First-principles data

* five-coordinate site of α-AlF3(01-12), reaction Al* + 3 F* + 2 NMe3(g) → Al vacancy + AlF3(NMe3)2(g) at a top Al atom (originally bonded to 5 F), 1.92 nm² surface cell: r2SCAN+rVV10 (remark: not checked against measurements) overall reaction energy per atom removed 2.48 eV
* Si-doped GaAs (F-43m, 6.25% of As sites substituted, 1.4×10²¹ cm⁻³), without spin-orbit coupling, periodic arrangement of neutral dopant atoms, undoped bulk r2SCAN cell dimensions: HSE06 on r2SCAN geometries (remark: not checked against measurements) shift of the valence band edge on doping (aligned at the host's cores) 0.182 eV, spectral weight kept by the valence band edge 96 %, share of the valence band edge on Si 5.8 %, shift of the conduction band edge on doping (aligned at the host's cores) 0.178 eV, spectral weight kept by the conduction band edge 96 %, share of the conduction band edge on Si 2.0 %
* single rhodium solute atom on a substitutional site 2.1 Å below the (110) surface of molybdenum: RPBE on rescaled rev-vdW-DF2 geometries (remark: the same calculation in rev-vdW-DF2 missed its lab check on pure metals) substitution energy (Rh taken from solid Rh, Mo returned to solid Mo) 0.55 eV, segregation energy (from the like site 4.4 Å deep, negative if this site is favored) 0.02 eV
* indium gallium oxide (amorphous, 3 In per 1 Ga), O atom (bonded to 3 In and 1 Ga at 2.09 to 2.24 Å), quenched sample no. 3, free of defects: r2SCAN with semicore states (remark: such values missed their lab check; a learned potential made the glass; the sign means little, as η is near 1) quadrupole coupling C_Q of ¹⁷O -1.73 MHz